Calculated properties

At the HSE06 hybrid DFT level, three-coordinated O vacancy next to the Sr dopant in HfO2 (Δμ(O) = −2 eV) shows an effective correlation energy U of 0.938 eV and a binding energy (BE) of 1.79 eV.